Calculated properties

According to GGA-PBEsol, AgAlSe2 in Pm has a calculated density of 5.486 g/cm^3, an avg. NN distance r_NN of 2.528 angstrom, an a of 6.925 angstrom, a b lattice parameter of 7.313 angstrom, a c-axis lattice parameter of 7.004 angstrom and a β (conventional cell) of 91.69 degrees. As measured, AgAlSe2 (chalcopyrite, I-42d) has a density of 5.07 g/cm³ (X-ray).